Calculated properties

When triclinic C$_{12}$H$_{14}$Cl$_2$N$_2$Pd in P$\bar{1}$, no. 2 is calculated with r²SCAN+rVV10, the electrons per atom (filled shells, N 2p) is 3.3, the band centre from the valence band top (filled shells, N 2p) is -5.21 eV, the electrons per atom (filled shells, H 1s) is 0.7, the band centre from the valence band top (filled shells, H 1s) is -5.55 eV, the electrons per atom (filled shells, Pd 4d) is 8.7 and the band centre from the valence band top (filled shells, Pd 4d) is -1.57 eV. We ran DFT-r2SCAN on SrCaPd4Ge2 in P-6m2 and found that its electrons per atom (filled shells, Pd 4d) is 9.4, its band centre from the Fermi level (filled shells, Pd 4d) is -3.26 eV, its electrons per atom (filled shells, Ge 4s) is 1.5, its band centre from the Fermi level (filled shells, Ge 4s) is -8.97 eV, its electrons per atom (filled shells, Ge 4p) is 3.2 and its band centre from the Fermi level (filled shells, Ge 4p) is -3.16 eV. When MgZr2Ni in P4mm is calculated with DFT-r2SCAN, the electrons per atom (filled shells, Zr 4d) is 3.2, the band centre from the Fermi level (filled shells, Zr 4d) is -1.62 eV, the electrons per atom (filled shells, Ni 3d) is 8.9 and the band centre from the Fermi level (filled shells, Ni 3d) is -2.05 eV. We ran DFT-r2SCAN on SrCa3Pd in Amm2 and found that its electrons per atom (filled shells, Pd 4d) is 9.7 and its band centre from the Fermi level (filled shells, Pd 4d) is -2.99 eV.